First-principles data

r2SCAN+rVV10 predicts that Bi2InS4Cl in C2/m has a maximum phonon frequency of 306 cm-1, a phonon band centre of 165 cm-1, a TD derived from the average phonon frequency of 317 K, a maximum phonon gap of 0 cm-1, an energy of zero-point lattice vibrations of 30.7 meV atom⁻¹ and a specific heat at constant volume at 298 K of 0.268 J g⁻¹ K⁻¹.
r²SCAN gives SrZrGeO5 in C2/c a one-dimensional rms displacement of Sr atoms at 0 K of 0.047 Å, a one-dimensional rms displacement of Zr atoms at 0 K of 0.034 Å, a one-dimensional rms displacement of Ge atoms at 0 K of 0.035 Å and a one-dimensional rms displacement of O atoms at 0 K of 0.059 Å.
r2SCAN with spin–orbit coupling predicts that p-type transport in silver hexafluorotitanate (Ag2TiF6) in P-31m (remark: The holes are so heavy that they may hop rather than move in bands, which the calculation assumes) has a thermoelectric power at 600 K and a carrier density of 1e+18 cm⁻³ of 902 μV/K, a thermoelectric power at 600 K and a carrier density of 1e+19 cm⁻³ of 704 μV/K, a thermoelectric power at 600 K and a carrier density of 1e+20 cm⁻³ of 505 μV/K and a thermoelectric power at 600 K and a carrier density of 1e+21 cm⁻³ of 306 μV/K.
r2SCAN+U+rVV10 predicts that NiGa2Cl8 in C2/c has a Ni rms displacement from equilibrium along a, ⟨u_a²⟩^(1/2), at 298 K of 0.140 Å, a Ni rms displacement from equilibrium along b, ⟨u_b²⟩^(1/2), at 298 K of 0.153 Å, a √⟨u_c²⟩ of Ni at 298 K of 0.113 Å, a Ga rms displacement from equilibrium along a, ⟨u_a²⟩^(1/2), at 298 K of 0.143 Å, a Ga rms displacement from equilibrium along b, ⟨u_b²⟩^(1/2), at 298 K of 0.153 Å and a √⟨u_c²⟩ of Ga at 298 K of 0.119 Å.
r2SCAN+rVV10 gives barium ditelluride (BaTe2) in I4/mcm (T = 300 K) a median mean free path of heat-carrying phonons of 9.9 nm, a v_median of heat-carrying phonons of 1.6 km/s and a κ-weighted median phonon relaxation time of 7.5 ps.
r²SCAN predicts that Ti2FePtSb2 in I-42d (T = 600 K) has a 50% thermal conductivity accumulation frequency at 100 nm grain size of 68 cm-1 and a 90% thermal conductivity accumulation frequency at 100 nm grain size of 173 cm-1.
r2SCAN with spin–orbit coupling gives electrons in the conduction band of AgAlSnTe4 in I-4 (remark: The undoped crystal's own electrons and holes change the coefficient by 10 μV/K or more up to 10¹⁹ per cm³ at 900 K, and the second set's often at heavier doping and lower temperature too. Those values hang on the gap, and on giving electrons and holes the same relaxation time. r2SCAN usually makes a gap too narrow. HSE06 gives these bands a gap of 0.96 eV) a thermoelectric power at 300 K and a carrier density of 1e+18 cm⁻³ of -377 μV/K, a thermoelectric power at 300 K and a carrier density of 1e+19 cm⁻³ of -190 μV/K, a thermoelectric power at 300 K and a carrier density of 1e+20 cm⁻³ of -60 μV/K and a thermoelectric power at 300 K and a carrier density of 1e+21 cm⁻³ of -40 μV/K.
r2SCAN+U and HSE06 predicts that MnFeV4O12 in C2 has a maximum longitudinal piezoelectric stress coefficient of 0.11 C m⁻², a maximum longitudinal piezoelectric coefficient d33* of 2.2 pC/N, a largest shear piezoelectric modulus d of 8.5 pC/N, a magnitude of the hydrostatic piezoelectric coefficient dh of 0.9 pC/N, a maximum g33 over all directions of 26.1 mV m/N and a max. coupling kt² of 0.2 %.
HSE06 with spin–orbit coupling gives electrons in the conduction band of KIn3Cr2O8(OH)6 in R-3m (remark: The electrons are so heavy that they may hop rather than move in bands, which the calculation assumes) a thermoelectric power at 300 K and a carrier density of 1e+18 cm⁻³ of -764 μV/K, a thermoelectric power at 300 K and a carrier density of 1e+19 cm⁻³ of -565 μV/K, a thermoelectric power at 300 K and a carrier density of 1e+20 cm⁻³ of -367 μV/K and a thermoelectric power at 300 K and a carrier density of 1e+21 cm⁻³ of -168 μV/K.
r²SCAN predicts that Zr3O3N2 in Cm (T = 300 K) has an intragrain lattice thermal conductivity along a for a grain size of 100 nm of 4.9 W m-1 K-1, an intragrain lattice thermal conductivity along b for a grain size of 100 nm of 7.2 W m-1 K-1 and a lattice thermal conductivity along the c axis within a single 100 nm grain of 6.4 W m-1 K-1.
r²SCAN gives La2NiGa10 in I4/mmm a free-carrier plasma frequency of 3.4 eV, an RMS Fermi speed of 0.63 ×10⁶ m/s, an ω_log of 12 meV, a λ-weighted rms phonon frequency √⟨ω²⟩ of 16 meV, a λ⟨ω²⟩ of 68 meV² and a phonon energy ħω where cumulative λ(ω) reaches λ/2 of 12 meV.
r2SCAN+rVV10 gives HgCd2SeS2 in Cmc21 (at 300 K) a lattice thermal conductivity along the a axis of 0.83 W m-1 K-1, a lattice thermal conductivity along [010] of 0.91 W m-1 K-1 and a κL,c of 1.0 W m-1 K-1.
r²SCAN predicts that Ba2VN3 in Cmce (T = 600 K) has a median phonon group velocity (heat-carrying modes, minimum-κ direction) of 1.8 km/s and a κ-weighted median phonon lifetime for transport along the least conductive direction of 4.4 ps.
r²SCAN predicts that Ca5Al2Si2N8 in Pbcn has a maximum phonon frequency of 992 cm-1, a highest zone-centre LO frequency of 992 cm-1, a phonon band centre of 421 cm-1, a TD derived from the average phonon frequency of 808 K, a maximum phonon gap of 32 cm-1 and an energy of zero-point lattice vibrations of 78.4 meV atom⁻¹.
r²SCAN gives SrIr2B2 in Fddd a one-dimensional rms displacement of Sr atoms at 0 K of 0.040 Å, a one-dimensional rms displacement of Ir atoms at 0 K of 0.027 Å and a one-dimensional rms displacement of B atoms at 0 K of 0.058 Å.
r2SCAN with spin–orbit coupling predicts that PtSi3P2 in P1 (remark: The undoped crystal's own electrons and holes change the coefficient by 10 μV/K or more up to 10¹⁹ per cm³ at 900 K, and the second set's often at heavier doping and lower temperature too. Those values hang on the gap, and on giving electrons and holes the same relaxation time. r2SCAN usually makes a gap too narrow. HSE06 gives these bands a gap of 1.00 eV) has an intrinsic S at T = 600 K (DOS scattering model) of -428 μV/K and an intrinsic S at T = 900 K (DOS scattering model) of -323 μV/K.